Crystal	Space group	System	Functional	Formation energy [eV/atom]	observed
Yb3AuHg2Cd3	P-62m	-	DFT (r2SCAN)	-0.54	-
SbBO₄	I4₁/amd	-	DFT (r2SCAN)	-1.79	-
distrontium germanide (Sr₂Ge)	Fm3̄m	-	DFT (r2SCAN)	-0.64	-
Ra₂SrF₆	P6̄2m	-	hybrid DFT (HSE06)	-3.91	-
Li₂MgIn	F4̄3m	-	DFT (r2SCAN)	-0.29	-
RbNi₃HgS₂	R3̄m	-	DFT (r2SCAN)	-0.53	-
antimony selenide iodide (SbSeI)	C2/m	-	r²SCAN+D4	-0.36	SbSeI (Pnma): formation enthalpy -22.3 kcal/mol (vapour pressure measurement)
KCu₆Se₅	P4̄m2	-	DFT (r2SCAN)	-0.38	-
AgNbMoO6	P-1	-	DFT (r2SCAN)	-2.07	-
CsSb₂Br₇	I4/mmm	-	r²SCAN+rVV10	-0.93	-
zirconium monogermanide (ZrGe)	Cmcm	-	DFT (r2SCAN)	-0.86	-
cubic perovskite RbPaO₃	-	-	DFT (r2SCAN)	-3.36	-
CaCu2Si	P63/mmc	-	DFT-PBEsol	-0.34	-
Cs2AgI5	Pmm2	-	r²SCAN+rVV10	-0.95	-
BaLaGaO₄	I4mm	-	DFT (r2SCAN)	-2.91	-
SrHg₃Bi	P1	spin-unpolarized	DFT (r2SCAN)	-0.38	-
Sc₂CBr₂	P3̄m1	-	r²SCAN+rVV10	-1.53	-
Na3CrF6	Fm-3m	-	r²SCAN+U	-2.99	-
LuCuZnSe3	Cmc21	-	DFT (r2SCAN)	-1.10	-
NiNb2S5	Cmcm	-	r²SCAN+rVV10	-1.04	-
ZnBe4S5	Cm	-	DFT (r2SCAN)	-1.16	-
LaRu6Pd2Ga8	I4/mmm	-	DFT (r2SCAN)	-0.48	-
TiTa₈	I4/mmm	-	DFT (r2SCAN)	0.03	-
ZrBeB4	Cmmm	-	DFT-PBE	-0.50	-